DFT results

Within r²SCAN+rVV10, RbTiI3 (rubidium titanium iodide) in Pnma is found to have a highest magnetic moment on any atom of 1.55 Bohr magnetons, a net magnetization of 0.00 T and a magnetic energy difference ΔE = E_other − E_FM (lowest-energy other order) of -110 meV per magnetic atom. LiMn2Zn2P3 (lithium manganese zinc phosphide) in Imm2 was studied in r²SCAN+rVV10, where its highest magnetic moment on any atom equals 3.72 Bohr magnetons, its net magnetization equals 0.00 T and its magnetic energy difference ΔE = E_other − E_FM (lowest-energy other order) equals -513 meV per magnetic atom. Sc2MnCo5B2 (scandium manganese cobalt boride) in P4/mbm was studied in r2SCAN meta-GGA (remark: the magnetic order is undecided), where its highest magnetic moment on any atom equals 3.40 Bohr magnetons, its net magnetization equals 0.00 T, its magnitude of the spin polarization at the Fermi level equals 0.0 % and its magnetic energy difference ΔE = E_other − E_FM (lowest-energy other order) equals -5 meV per magnetic atom. Within r2SCAN meta-GGA, MnRuAl in P3m1 is found to have a highest magnetic moment on any atom of 3.50 Bohr magnetons, a net magnetization of 0.05 T, a magnitude of the spin polarization at the Fermi level of 52 % and a magnetic energy difference ΔE = E_other − E_FM (lowest-energy other order) of -149 meV per magnetic atom. Na4Mn3Si2O9 in P-62m was studied in r²SCAN+U, where its highest magnetic moment on any atom equals 3.96 Bohr magnetons, its net magnetization equals 0.00 T and its magnetic energy difference ΔE = E_other − E_FM (lowest-energy other order) equals -105 meV per magnetic atom. Within r²SCAN+U, Ni3Mn4O8 (nickel manganese oxide) in R-3m is found to have a highest magnetic moment on any atom of 4.21 Bohr magnetons, a net magnetization of 0.45 T and a magnetic energy difference ΔE = E_other − E_FM (lowest-energy other order) of -83 meV per magnetic atom. KBaMnIO6 in F-43m was studied in r²SCAN+U, where its highest magnetic moment on any atom equals 4.21 Bohr magnetons, its net magnetization equals 0.00 T and its magnetic energy difference ΔE = E_other − E_FM (lowest-energy other order) equals -42 meV per magnetic atom. Within DFT (PBE), CaCoN (calcium cobalt nitride) in P4_2/mmc is found to have a highest magnetic moment on any atom of 1.00 Bohr magnetons, a net magnetization of 0.00 T, a magnitude of the spin polarization at the Fermi level of 0.0 % and a magnetic energy difference ΔE = E_other − E_FM (lowest-energy other order) of -73 meV per magnetic atom. Y2Tc2O7 (yttrium technetium oxide) in Fd-3m was studied in r2SCAN meta-GGA, where its highest magnetic moment on any atom equals 1.70 Bohr magnetons, its net magnetization equals 0.00 T and its magnetic energy difference ΔE = E_other − E_FM (lowest-energy other order) equals -49 meV per magnetic atom. YbY2O4Cl in P4/mmm was studied in r2SCAN meta-GGA, where its highest magnetic moment on any atom equals 0.90 Bohr magnetons, its net magnetization equals 0.00 T and its magnetic energy difference ΔE = E_other − E_FM (lowest-energy other order) equals -5 meV per magnetic atom. Hf4CoP in P321 was studied in r2SCAN meta-GGA, where its highest magnetic moment on any atom equals 0.74 Bohr magnetons, its net magnetization equals 0.00 T, its magnitude of the spin polarization at the Fermi level equals 0.0 % and its magnetic energy difference ΔE = E_other − E_FM (lowest-energy other order) equals -6 meV per magnetic atom. Within r2SCAN meta-GGA, cubic perovskite SrMoO3 is found to have a highest magnetic moment on any atom of 0.78 Bohr magnetons, a net magnetization of 0.00 T and a magnitude of the spin polarization at the Fermi level of 0.0 %. Within r²SCAN+U+rVV10, CoNbCl6 (cobalt niobium chloride) in P1 (remark: the magnetic order is undecided) is found to have a highest magnetic moment on any atom of 2.64 Bohr magnetons, a net magnetization of 0.12 T and a magnetic energy difference ΔE = E_other − E_FM (lowest-energy other order) of 1 meV per magnetic atom. Within r2SCAN meta-GGA, YCoGe in Pnma is found to have a highest magnetic moment on any atom of 1.35 Bohr magnetons, a net magnetization of 0.00 T, a magnitude of the spin polarization at the Fermi level of 0.0 % and a magnetic energy difference ΔE = E_other − E_FM (lowest-energy other order) of -66 meV per magnetic atom. Within r2SCAN meta-GGA, LiNi2TeO6 in P1 is found to have a highest magnetic moment on any atom of 1.62 Bohr magnetons, a net magnetization of 0.00 T and a magnetic energy difference ΔE = E_other − E_FM (lowest-energy other order) of -4.5 meV per magnetic atom. Mn2RhPt intermetallic in P4/mmm was studied in DFT (PBE), where its highest magnetic moment on any atom equals 3.38 Bohr magnetons, its net magnetization equals 0.00 T, its magnitude of the spin polarization at the Fermi level equals 0.0 % and its magnetic energy difference ΔE = E_other − E_FM (lowest-energy other order) equals -257 meV per magnetic atom.